(001)-oriented NiTi martensite surface, thickness t = 13.9 Å by DFT (PBEsol) => average DOS within approximately ±0.2 eV of the Fermi level 0.803 states/eV per atom
(101̄1)-oriented Al₆Cu₇ surface (R3̄m), thickness t = 8.3 Å by DFT (r2SCAN) => average DOS within approximately ±0.2 eV of the Fermi level 0.336 states/eV per atom
Co₂FeNi (P4mm) by BEEF-vdW => average DOS within approximately ±0.2 eV of the Fermi level 0.814 states/eV per atom, mean Fermi velocity ⟨v_F⟩ 3.471 10⁵ m/s, spin polarisation near the Fermi level -60.08 %, maximum site-projected spin moment 2.555 Bohr magnetons
(100)-oriented Ag₂AuSe₄Si surface (I4̄2m), thickness t = 5.8 Å by DFT (r2SCAN) => average DOS within approximately ±0.2 eV of the Fermi level 0.825 states/eV per atom
(110)-oriented Co₂ScTi surface (P4/mmm), thickness t = 4.2 Å by rMS-RPBEl (remark: doubtful) => average DOS within approximately ±0.2 eV of the Fermi level 0.805 states/eV per atom, spin polarisation near the Fermi level -28.13 %, maximum site-projected spin moment 1.044 Bohr magnetons
Au₂Ga₅, (001)-cut slab, thickness t ≈ 10 Å (ordered-cell indices), Ag substitution at the outermost Au sites by DFT (PBEsol) => average DOS within approximately ±0.2 eV of the Fermi level 0.356 states/eV per atom
(110)-oriented CoRhTi₄ surface (P4/mmm), thickness t = 8.5 Å by r2SCAN+rVV10 => average DOS within approximately ±0.2 eV of the Fermi level 0.853 states/eV per atom, spin polarisation near the Fermi level 5.10 %, maximum site-projected spin moment 1.360 Bohr magnetons
(100)-oriented In₅MgNi₆ surface (C2/m), thickness t = 19.6 Å by DFT-LDA => average DOS within approximately ±0.2 eV of the Fermi level 0.556 states/eV per atom
(010)-oriented BaFeO₅Sr₂ surface (Immm), thickness t = 11.7 Å by DFT (r2SCAN) (remark: doubtful) => average DOS within approximately ±0.2 eV of the Fermi level 0.043 states/eV per atom, spin polarisation near the Fermi level 100 %, maximum site-projected spin moment 3.694 Bohr magnetons
(001)-oriented Ir₂Ta surface (I4₁/amd), thickness t = 12.0 Å by vdW-DF-cx => average DOS within approximately ±0.2 eV of the Fermi level 0.648 states/eV per atom
Co₃V, (0001)-cut slab, thickness ≈ 14 Å by DFT (PBEsol) (remark: doubtful) => average DOS within approximately ±0.2 eV of the Fermi level 1.004 states/eV per atom, spin polarisation near the Fermi level -22.77 %, maximum site-projected spin moment 1.183 Bohr magnetons
(110)-oriented AlCu₂Pt surface (F4̄3m), thickness t = 8.4 Å by HSE12s (remark: doubtful) => average DOS within approximately ±0.2 eV of the Fermi level 0.234 states/eV per atom
Bi2InSbTe6, (010) film, about 10 Å thick (on the ordered crystal's own axes), with V for the outermost Sb by DFT (PBEsol) => average DOS within approximately ±0.2 eV of the Fermi level 0.606 states/eV per atom, spin polarisation near the Fermi level 24.01 %, maximum site-projected spin moment 2.513 Bohr magnetons
CuPt₂, (0001)-cut slab, ≈13 Å thick, Pt → Ni substitution at the outermost Pt sites by DFT-LDA => average DOS within approximately ±0.2 eV of the Fermi level 1.476 states/eV per atom, spin polarisation near the Fermi level -61.34 %, maximum site-projected spin moment 0.614 Bohr magnetons
(0001)-oriented Au₂Bi₃ surface (P6₃/mmc), thickness t = 13.3 Å by DFT-LDA (remark: doubtful) => average DOS within approximately ±0.2 eV of the Fermi level 0.601 states/eV per atom
Ag₄Au, (101̄1)-cut slab, roughly 10 Å in thickness, a {733} face of the cubic parent, outermost silver substituted with lithium by DFT (r2SCAN) => average DOS within approximately ±0.2 eV of the Fermi level 0.243 states/eV per atom
(001)-oriented Hf₂MgS₄ surface (C2/m), thickness t = 16.4 Å by hybrid DFT (HSE06) => average DOS within approximately ±0.2 eV of the Fermi level 0.163 states/eV per atom
AgCu₄Pt₂ (R3m) by DFT (r2SCAN) => average DOS within approximately ±0.2 eV of the Fermi level 0.342 states/eV per atom
(101̄0)-oriented As₂SiTi₃Zr₃ surface (P6̄2m), thickness t = 6.0 Å by DFT (r2SCAN) => average DOS within approximately ±0.2 eV of the Fermi level 1.126 states/eV per atom
Sn3Se4 (C2/m), (110) surface, 11.5 Å film by DFT-LDA => average DOS within approximately ±0.2 eV of the Fermi level 0.177 states/eV per atom
(111)-oriented L12 GaPu₃ surface, thickness t = 5.1 Å by hybrid DFT (HSE06) (remark: not the ground state) => average DOS within approximately ±0.2 eV of the Fermi level 0.516 states/eV per atom, spin polarisation near the Fermi level -26.49 %
ZrCuSn (P-6m2), (11-20) surface, 4.4 Å film by vdW-DF2 => average DOS within approximately ±0.2 eV of the Fermi level 0.833 states/eV per atom
(101̄1)-oriented Cr₆W₇ surface (R3̄m), thickness t = 12.4 Å by DFT-LDA => average DOS within approximately ±0.2 eV of the Fermi level 1.044 states/eV per atom
(010)-oriented CuLa₂Mg₄Pt surface (Amm2), thickness t = 6.5 Å by DFT (PBEsol) => average DOS within approximately ±0.2 eV of the Fermi level 0.707 states/eV per atom
CuPd₃Zn (Cmcm) by TM (remark: doubtful) => average DOS within approximately ±0.2 eV of the Fermi level 0.443 states/eV per atom
Al₄Ir₂LaPd (R3̄m) by DFT (r2SCAN) => average DOS within approximately ±0.2 eV of the Fermi level 0.374 states/eV per atom
AlAu₃Pd₄ (I4/mmm) by DFT (PBEsol) => average DOS within approximately ±0.2 eV of the Fermi level 0.207 states/eV per atom, Hill-averaged shear modulus G_H 49.89 GPa, Hill-averaged Young's modulus 137.4 GPa, elastic stiffness constant C11 238.3 GPa, elastic stiffness constant C12 135.1 GPa, elastic stiffness constant C13 178.1 GPa
LaPtGa3 (I4mm), (100) surface, 10.8 Å film by HISS => average DOS within approximately ±0.2 eV of the Fermi level 0.430 states/eV per atom
Ag₅BaZn₂ (Immm) by DFT (r2SCAN) => average DOS within approximately ±0.2 eV of the Fermi level 0.401 states/eV per atom
Hf2TiTe6 (C2/m), sheet, 2 layers by rVV10 => average DOS within approximately ±0.2 eV of the Fermi level 0.345 states/eV per atom
(010)-oriented Ag₅MgPd₆ surface (Cmmm), thickness t = 12.0 Å by MS0 (remark: doubtful) => average DOS within approximately ±0.2 eV of the Fermi level 0.398 states/eV per atom
(100)-oriented Pd₅Se surface (C2/m), thickness t = 3.8 Å by r2SCAN+SOC => average DOS within approximately ±0.2 eV of the Fermi level 1.330 states/eV per atom